formula, space group, method, result
B₃CsEuH₁₂, P2₁2₁2, DFT (r2SCAN), mean Bader basin volume (Cs) 38.9 Å³; mean Bader basin volume (Eu) 19.2 Å³; mean Bader basin volume (B) 3.7 Å³; mean Bader basin volume (H) 10.2 Å³
Ga₇Pd₂Sc₃, Cmmm, DFT (r2SCAN), width of hyperbolic range 0.00 eV; mean interband ε2 from 800 to 2500 nm 39
Cl₄O₃Tc₂, C2/m, hybrid DFT (HSE06), sizes of the largest moments within atomic spheres (Tc) 0.84 μB; sizes of the largest moments within atomic spheres (Cl) 0.12 μB
Bi₂Se₆Tl₂U, C2/m, r2SCAN+rVV10 shifted to the HSE06 gap, refractive index at long wavelengths 2.99; electronic permittivity 8.93; refractive index at 589 nm 3.34; birefringence at long wavelengths 0.162; birefringence at 589 nm 0.271; onset of direct absorption at 1 per μm 2.06 eV